{"formula": "GaPt2SiY", "sg": "P4/nmm", "xc": "PBEsol", "bulk modulus [GPa]": 155}
{"formula": "Co3Cu3Ni5", "sg": "Cm", "xc": "EAM (force field)", "bulk modulus [GPa]": 167}
{"formula": "Pd4Ti", "sg": "I4/m", "xc": "PBEsol", "bulk modulus [GPa]": 201}
{"formula": "Fe6V7", "sg": "R-3m", "xc": "PBEsol", "bulk modulus [GPa]": 232}
{"formula": "C4HfMoTa2", "sg": "C2/m", "xc": "PET-OMAD-S (machine-learned potential)", "bulk modulus [GPa]": 285}
{"formula": "Al2CuGaHf3Rh2", "sg": "Amm2", "xc": "PET-OMAD-S (machine-learned potential)", "bulk modulus [GPa]": 142}
{"formula": "SSe3SnZr", "sg": "Pm", "xc": "SevenNet-0+D3(BJ) (machine-learned potential)", "bulk modulus [GPa]": 31}
{"formula": "PtSiTa", "sg": "P21/m", "xc": "MACE-MPA-0 (machine-learned potential)", "bulk modulus [GPa]": 169}
{"formula": "ordered Cs0.5Rb0.5CuF3", "sg": "I422", "xc": "PBEsol", "bulk modulus [GPa]": 34}
{"formula": "Ta5MoC5", "sg": "P1", "xc": "PET-MAD-S 1.6 (machine-learned potential)", "bulk modulus [GPa]": 206}
{"formula": "Mn2NiPt6", "sg": "Fmmm", "xc": "PET-OMat-S (machine-learned potential)", "remark": "not the ground state", "bulk modulus [GPa]": 160}
{"formula": "Co3GaY4", "sg": "Pmm2", "xc": "PET-OMat-S (machine-learned potential)", "bulk modulus [GPa]": 68}
{"formula": "ZrCoSi", "sg": "P4/nmm", "xc": "PBEsol", "bulk modulus [GPa]": 176}
{"formula": "CaRhSi", "sg": "P4/nmm", "xc": "PBEsol", "bulk modulus [GPa]": 77}
{"formula": "Pd2Bi", "sg": "Cmc21", "xc": "PBEsol", "bulk modulus [GPa]": 128}
{"formula": "HfInZr4", "sg": "P2/m", "xc": "r2SCAN", "bulk modulus [GPa]": 99}
{"formula": "CoNi5PdSb", "sg": "I212121", "xc": "PET-OMat-S (machine-learned potential)", "bulk modulus [GPa]": 170}
{"formula": "BaEuH2Cl2", "sg": "Imma", "xc": "PBEsol", "bulk modulus [GPa]": 40}
{"formula": "BaSrIrBiO6", "sg": "P1", "xc": "MACE-MPA-0 (machine-learned potential)", "bulk modulus [GPa]": 117}
{"formula": "Ag2CdSe2SiTe2", "sg": "Fmm2", "xc": "PBEsol", "bulk modulus [GPa]": 52}
{"formula": "Ti4C3S", "sg": "P63/mmc", "xc": "SevenNet-l3i5 (machine-learned potential)", "bulk modulus [GPa]": 209}
{"formula": "CuMoNi3Ru3", "sg": "Pmm2", "xc": "r2SCAN", "bulk modulus [GPa]": 247}
{"formula": "Pt7Zn2", "sg": "P-31m", "xc": "r2SCAN", "bulk modulus [GPa]": 240}
{"formula": "SrAlGaS4", "sg": "I222", "xc": "LDA", "bulk modulus [GPa]": 45}